Calculated properties

W at the (10-13)[1-210] symmetric tilt grain boundary in hcp Ru, substituting on the most compressed Ru site, one solute atom per 0.67 nm² by DFT (r2SCAN) (remark: this method missed its lab check) -> segregation energy relative to a substitutional site in bulk Ru (negative = favorable segregation) 0.10 eV